We ran DFT (LDA) on Bi substituting for Zr (BiZr) in Mo2 S8 W1 Zr1 (P3m1) (1-in-4 replacement) (remark: doubtful: it includes the strain energy of another functional's geometry) and found that its substitution energy E_sub is 5.23 eV.

We ran DFT (r2SCAN) on Mo2 Nb1 Se2 Te4 (P3m1) and found that its DOS within ~0.4 eV of EF is 0.490 states/eV per atom.

When a neutral Nb-site vacancy (VNb) in Ga2 Mg1 Nb1 (P4/mmm) (32-atom supercell, elemental reference states) is calculated with DFT (PBEsol), the energy of formation is -0.26 eV.

We ran hybrid DFT (HSE06) on Zr3FeSi3 (C2/m) and found that its DOS within ~0.4 eV of EF is 0.307 states/eV per atom.

When Co3 Fe2 Pt4 (001) (C2/m) (7.5 Å thick layer) is calculated with PBEsol+SOC, the WF is 4.61 eV.

When the (10-10) surface of Au3Cu (P63/mmc) (9.7 Å film) is calculated with hybrid DFT (HSE06) (remark: doubtful: it includes the strain energy of another functional's geometry), the surface energy γ is 0.93 J/m².

When Mo substituting for Hg (MoHg) in Cu2 Hg1 Sn1 Te4 (I-42m) (1-in-4 replacement) is calculated with r2SCAN+D3(BJ)-ATM, the substitution energy E_sub is 1.83 eV.

We ran DFT (r2SCAN) on Hf2 Rh1 Zn1 (110) (P4/mmm) (4.6 Å thick layer) (remark: doubtful) and found that its DOS within ~0.2 eV of EF is 1.207 states/eV per atom.